When Rb2Sn2O3 (space group Pmmn) is calculated with full matrix elements in PBEsol, on HSE06's bands, the hole mobility μh (full matrix elements) is 110 cm²/Vs. When ZnBeTe2 (space group I-42d, No. 122) (carriers: holes) is calculated with full matrix elements in PBEsol, on HSE06's bands, the hole mobility μh (full matrix elements) is 250 cm²/Vs. When Ga2Si2As2TeSe (space group P3m1, No. 156) (carriers: holes) is calculated with full matrix elements in PBEsol, on HSE06's bands, the hole mobility μh (full matrix elements) is 170 cm²/Vs. When molybdenum(IV) sulfide (MoS2) (space group P6_3/mmc, No. 194) is calculated with full matrix elements in PBEsol, on HSE06's bands, the hole mobility μh (full matrix elements) is 450 cm²/Vs. We ran full matrix elements in PBEsol, on HSE06's bands on AgScSe2 (space group P-3m1, No. 164) (carriers: holes) and found that its hole mobility μh (full matrix elements) is 160 cm²/Vs. When 2H-silver gallium oxide (space group P6_3/mmc, No. 194) (carriers: holes) is calculated with full matrix elements in PBEsol, on HSE06's bands, the hole mobility μh (full matrix elements) is 15 cm²/Vs. When boron arsenide (BAs) (space group P6_3mc, No. 186) (carriers: holes) is calculated with full matrix elements in PBEsol, on HSE06's bands, the hole mobility μh (full matrix elements) is 3700 cm²/Vs. We ran full matrix elements in PBEsol, on HSE06's bands on tetraarsenic trisulfide (As4S3) (space group P2_1/m, No. 11) (carriers: holes) and found that its hole mobility μh (full matrix elements) is 11 cm²/Vs. When Rb4Au3Br (space group Im-3m, No. 229) (carriers: holes) is calculated with full matrix elements in PBEsol, on HSE06's bands, the hole mobility μh (full matrix elements) is 100 cm²/Vs. When LiInSi (space group F-43m) (carriers: holes) is calculated with full matrix elements in PBEsol, on HSE06's bands, the hole mobility μh (full matrix elements) is 1200 cm²/Vs. When CdZnSi2As2P2 (space group P1) (carriers: holes) is calculated with full matrix elements in PBEsol, on HSE06's bands, the hole mobility μh (full matrix elements) is 380 cm²/Vs. When orthorhombic germanium monosulfide is calculated with full matrix elements in PBEsol, on HSE06's bands, the hole mobility μh (full matrix elements) is 16 cm²/Vs. We ran full matrix elements in PBEsol, on HSE06's bands on BC2N (space group R3m, No. 160) (carriers: holes) and found that its hole mobility μh (full matrix elements) is 1500 cm²/Vs. When 2H-molybdenum diselenide is calculated with full matrix elements in PBEsol, on HSE06's bands, the hole mobility μh (full matrix elements) is 150 cm²/Vs. We ran full matrix elements in PBEsol, on HSE06's bands on ruthenium(II) bromide (RuBr2) (space group P-3m1, No. 164) (carriers: holes) and found that its hole mobility μh (full matrix elements) is 32 cm²/Vs. When AgAlTe2 (space group P-4m2) (carriers: holes) is calculated with full matrix elements in PBEsol, on HSE06's bands, the hole mobility μh (full matrix elements) is 330 cm²/Vs. When ZrPdSn (space group F-43m) is calculated with full matrix elements in PBEsol, on HSE06's bands, the hole mobility μh (full matrix elements) is 150 cm²/Vs. When chalcopyrite GaAlP2 (carriers: holes) is calculated with full matrix elements in PBEsol, on HSE06's bands, the hole mobility μh (full matrix elements) is 170 cm²/Vs. When chalcopyrite ZnSiSb2 (carriers: holes) is calculated with full matrix elements in PBEsol, on HSE06's bands, the hole mobility μh (full matrix elements) is 1400 cm²/Vs. We ran full matrix elements in PBEsol, on HSE06's bands on beryllium telluride (BeTe) (space group P6_3mc, No. 186) and found that its hole mobility μh (full matrix elements) is 620 cm²/Vs. When sulvanite-type copper tantalum selenide (carriers: holes) is calculated with full matrix elements in PBEsol, on HSE06's bands, the hole mobility μh (full matrix elements) is 160 cm²/Vs. When chalcopyrite InGaP2 (carriers: holes) is calculated with full matrix elements in PBEsol, on HSE06's bands, the hole mobility μh (full matrix elements) is 230 cm²/Vs. When In7AlP8 (space group F-43m, No. 216) is calculated with full matrix elements in PBEsol, on HSE06's bands, the hole mobility μh (full matrix elements) is 150 cm²/Vs. We ran full matrix elements in PBEsol, on HSE06's bands on InGa2Al2Sb5 (space group C2, No. 5) (carriers: holes) and found that its hole mobility μh (full matrix elements) is 700 cm²/Vs.